Simulation summary

r²SCAN run on CaFI in P4/nmm finished: lowest optical phonon at the zone centre (negative if imaginary) = 54.02 cm⁻¹
HSE run on K3ScCl6 in R-3, +2.4% uniaxial deformation along [0001] finished: lowest optical phonon at the zone centre (negative if imaginary) = 53.23 cm⁻¹
GGA-PBEsol run on K2BeGeTe4 in I-4 finished: lowest optical phonon at the zone centre (negative if imaginary) = 33.68 cm⁻¹, mean electronic relative permittivity = 7.902, long-wavelength refractive index (mean over directions) = 2.811
GGA-PBEsol run on Hf4N in Pm-3m, ε = -2.25% along [001], all other strain components zero finished: lowest optical phonon at the zone centre (negative if imaginary) = 122.2 cm⁻¹
r²SCAN run on MgCd2S2Te in P3m1, +1.5% biaxial strain parallel to (0001) finished: lowest optical phonon at the zone centre (negative if imaginary) = 33.88 cm⁻¹
r²SCAN run on Cd2HgMgSe4 in Pmm2 finished: lowest optical phonon at the zone centre (negative if imaginary) = 24.52 cm⁻¹
PET-OMat-S (machine-learned potential) run on Zr2Si3C4Ge in R3m, at p = 6 GPa finished: lowest optical phonon at the zone centre (negative if imaginary) = 42.38 cm⁻¹
rVV10 run on PtSeTe in C2/m, [010], [001] shear strain component = +2.25% finished: lowest optical phonon at the zone centre (negative if imaginary) = 69.94 cm⁻¹
GGA-PBEsol run on TiSnSe4 in P2221 finished: lowest optical phonon at the zone centre (negative if imaginary) = 24.56 cm⁻¹
GGA-PBEsol run on MgZnCdSe3 in P1 finished: lowest optical phonon at the zone centre (negative if imaginary) = 41.18 cm⁻¹, mean electronic relative permittivity = 6.443, long-wavelength refractive index (mean over directions) = 2.538
GGA-PBEsol run on MgZn7S6Se2 in P3m1 finished: lowest optical phonon at the zone centre (negative if imaginary) = 27.66 cm⁻¹, mean electronic relative permittivity = 6.105, mean lattice thermal conductivity at 300 K = 11.82 W/(m K), lattice thermal conductivity across the c axis at 300 K = 13.73 W/(m K), mean lattice thermal conductivity at 300 K with a single isotope of each element = 12.33 W/(m K), long-wavelength refractive index (mean over directions) = 2.471
SG4 run on Hf3TaN in Pm-3m finished: lowest optical phonon at the zone centre (negative if imaginary) = 123.3 cm⁻¹